Calculated properties

At the r²SCAN+rVV10 level, SF6 adsorbed on amorphous SiO2 with 4.1 OH per nm² (coverage 0.69 per nm², intact) (remark: one small patch, and a learned potential made the glass; the surface is metastable, as it has a lower form) shows a smallest interatomic distance between non-bonded adsorbate F and surface Si atoms of 3.28 Å and a largest Δr(S–F) upon adsorption of 0.022 Å.